Simulation summary

## amorphous indium gallium zinc oxide with an atomic ratio of In:Ga:Zn = 4:1:1, In atom (bonded to 6 O at 2.12 to 2.28 Å) (the lower in coupling of 2 such), defect-free quenched configuration #6
r²SCAN with semicore states results
remark: such values missed their lab check, which had only other elements; a learned potential made the glass
¹¹⁵In C_Q: 164 MHz

## reaction Mo(N(CH3)2)4(g) + 17/6 AlH3(N(CH3)3)(g) → Mo(s) + 17/6 AlH2(N(CH3)2)(g) + 17/6 N(CH3)3(g) + HN(CH3)2(g) + 3/4 H2(g) + 1/12 N2(g) + 1/3 CH4(g)
rev-vdW-DF2 results
remark: this method missed its lab check, putting depositions too far uphill
electronic reaction energy ΔEr: -0.39 eV
Gibbs free energy of reaction at 200 °C and 1 bar partial pressure of each gas: -3.32 eV
Gibbs free energy of reaction at 300 °C and 1 bar partial pressure of each gas: -3.90 eV
Gibbs free energy of reaction at 400 °C and 1 bar partial pressure of each gas: -4.47 eV

## In-Ga-O in the amorphous phase (In:Ga at. ratio 1:2), Ga atom (bonded to 6 O; 3.76 Å from the defect) at an O vacancy holding two H (charge 0; as two H on metals; the missing O was bonded to 2 In and 1 Ga; nearest metals Ga at 1.9 Å, Ga at 2.7 Å, In at 2.9 Å, Ga at 3.2 Å and In at 3.3 Å)
HSE06 on r²SCAN geometries results
remark: such values missed their lab check; a learned potential made the glass
quadrupole interaction constant C_Q of the ⁷¹Ga nucleus: 16.7 MHz

## SnF₃-NHSn(OH)₃ + HCl reaction in water (Sn–N cleavage, cluster model of an oxidized Sn nitride surface), via initial addition of the incoming ligand to the metal, 1 M etchant as a preformed complex, 3 added explicit waters
B3LYP-D4/C-PCM results
remark: this method missed its lab check; rough, as its top isn't a saddle; the metal has fewer neighbors than in many solids, so may react far more easily than its film; the metal may hold too few waters; ωB97M-V's barriers on metals are below measured ones; forms with a further bridge, which can be much lower, were left out
free energy rise between the two structures that determine the ωB97M-V barrier (25 °C): 89.1 kJ mol⁻¹

## a bilayer of ZrSSe (S-Zr-Se from the bottom) on ZrSSe (Se-Zr-S from the bottom) in AcB AcB stacking, sites lettered from the bottom, anions in capitals
rev-vdW-DF2 results
remark: not checked against measurements
interlayer shear mode (SM) frequency for rigid layers: 18.0 cm⁻¹
wavenumber of the rigid-layer breathing mode: 36.9 cm⁻¹

## hydroxylated monoclinic HfO2(001), with 7.6 bridging OH per nm², band of the antisymmetric Hf-O stretch of O bonded to three Hf (mixed with the Hf-O stretch of O bonded to two Hf; the 3rd highest in wavenumber of 3 such; one mode per cell) at the reacting site after the step O-H* + (O)2HfCl2* → (O)3HfCl* + HCl (earlier: HfCl4 binds at O-H and loses Cl as HCl, then the grafted group loses Cl as HCl to another O-H; one surface proton had also moved), 1.1 nm² cell
rev-vdW-DF2 results
remark: not checked against measurements; the product may have lower forms
IR intensity per cell with the field normal to the surface: 0.0 km/mol

## silicon in place of an iridium atom in amorphous Ir₄₅Ta₅₅, mean of the per-site values
r2SCAN results
remark: not checked against measurements; a learned potential made the glass; only 2 sites gave a value
substitution energy with bulk Si and bulk Ir as reference states: 0.30 eV

## B1 magnesium oxide, substitutional Ge impurity at the Mg site, charge state +1, S = 1/2, approximately Oh symmetry
PBEsol on HSE06 geometries results
remark: this charge is never the stable one
total spin-up minus spin-down population of the Ge atoms: 0.32 electrons
total spin-up minus spin-down population of the Mg atoms: 0.07 electrons
total spin-up minus spin-down population of the O atoms: 0.60 electrons